Simulation summary

We ran HSE06 hybrid DFT on the neutral Sb vacancy (site 4 of 7) in InGa3Al3Sb7 (P1) (28-atom cell) and found that its calculated electronic gap between occupied and empty levels is 0.000 eV.

We ran WC on the (100) surface of LaCuNiGe2 (I-4m2) (8.3 Å film) (remark: doubtful) and found that its DOS within ~0.2 eV of E_F is 0.718 states/eV per atom.

When substitutional Lu on the Yb site (3-fold site) in Yb5Cu2Cd (Fmmm) (1 in 20) is calculated with DFT (PBEsol) (remark: doubtful), the substitution energy is 0.14 eV.

We ran EV93 on Cd3ZnS3Te (010) (Cm) (6.2 Å film) and found that its EA is 3.26 eV.

We ran DFT (PBEsol) on the (010) surface of Cs2SnZn2Te4 (C2/m) (9.0 Å film) and found that its EA is 2.89 eV.

We ran HISS on substitutional Li on the Pd site (next to 7 In, 6 Pd and 1 Zn) in Pd6ZnIn5 (C2/m) (1 in 12) and found that its DOS within ~0.4 eV of E_F is 0.240 states/eV per atom.

When substitutional Sn on the Ti site in Ti3Ag3S8 (R-3m) (1 in 6) is calculated with r2SCAN meta-GGA, the DOS within ~0.4 eV of E_F is 0.290 states/eV per atom.

When neutral H in an interstitial position in MgZr2Mo (P4/mmm) (32-atom cell, from the pure elements) is calculated with r2SCAN meta-GGA, the formation enthalpy is -0.53 eV.

When Y2AuZn7 (C222) is calculated with r2SCAN meta-GGA (remark: doubtful: the k-mesh, or the interpolation on it, may be too coarse), the unit cell dimension a is 5.850 angstrom, the cell length b is 5.876 angstrom and the unit-cell parameter c is 10.49 angstrom.

We ran HSE06 hybrid DFT on substitutional P on the C site in LaPt2B2C (I4/mmm) (1 in 5) and found that its substitution energy is 0.69 eV.

When TaCo2Ni (100) (I-4m2) (5.4 Å film) is calculated with r2SCAN meta-GGA (remark: doubtful), the surface energy is 2.90 J/m².

We ran DFT (PBEsol) on Ag9Cu (P4/m) and found that its lowest optical-branch frequency at the BZ center (negative for an imaginary mode) is 80.33 cm⁻¹.

We ran DFT (PBEsol) on Ca2MgSbBi (010) (Cmc2_1) (8.7 Å film) and found that its ionisation energy is 3.30 eV.

When substitutional Ge on the Hg site in cinnabar-type HgTe (1 in 12) is calculated with HSE06 hybrid DFT, the unit-cell parameter c is 10.55 angstrom, the mean distance between the dopant and its 2 nearest neighbours is 2.822 angstrom and the change in cell volume per atom is -2.113 %.

We ran DFT-LDA on PbSnSSe (R3m) (remark: doubtful: it includes the strain energy of another functional's geometry) and found that its formation energy per atom is -0.58 eV/atom.

When CuAl5 (101) (P4/mmm) (10.9 Å film) is calculated with DFT-LDA (remark: doubtful), the DOS within ~0.2 eV of E_F is 0.362 states/eV per atom.

When CaMnF6 (100) (C2/m) (3.9 Å film) is calculated with DFT (PBEsol), the ionisation energy is 7.45 eV.

We ran OFR2 on Sr3Mg3CdLa (I4mm) (remark: doubtful: it includes the strain energy of another functional's geometry) and found that its ΔE_mix vs. P4/mmm Sr3Mg4La and P4/mmm Sr3Cd4La is 4.978 meV atom⁻¹.

We ran r2SCAN meta-GGA on Zr substituting for Hf (3-fold site) in Hf4Bi2SbP (P-3m1) (6.25% Zr) and found that its unit cell dimension a is 3.961 angstrom, its unit-cell parameter c is 13.60 angstrom, its mean distance between the dopant and its 3 nearest neighbours is 2.624 angstrom and its change in cell volume per atom is 0.258 %.

When V2WRh (P4/mmm) is calculated with r2SCAN meta-GGA, the DOS within ~0.2 eV of E_F is 1.069 states/eV per atom.

We ran HSE06 hybrid DFT on RbNiBr3 (10-10) (P6_3/mmc) (6.3 Å film) (remark: not the ground state) and found that its maximum spin magnetic moment on a single atom is 1.649 μB.

When substitutional C on the N site (site 5 of 5) in Sc3In3Ga2N8 (C2/m) (1 in 24) is calculated with DFT (PBEsol), the total spin moment per cell is 1 μB and the maximum spin magnetic moment on a single atom is 0.377 μB.

When Ca2PdPtAu2Al4 (Amm2) is calculated with r2SCAN meta-GGA, the V/N is 19.6 Å³ per atom.

When the (010) surface of Sc3RhGaAl2Sn2 (Amm2) (6.0 Å film) is calculated with PBEsol+DMFT, the largest long-lived d-shell local moment in the paramagnetic state is 0.000 μB, the maximum equal-time d-shell moment is 1.173 μB and the m*/m_band is 1.008.